DFT results

1. GeBiSbSe$_{4}$ (space group I$\bar{4}$m2), at 6 GPa: DFT-PBEsol volume 24.1 Å³/atom
2. TiPtNi2Si4 (space group Pm): PET-OMat-S (machine-learned potential) volume 14.3 Å³/atom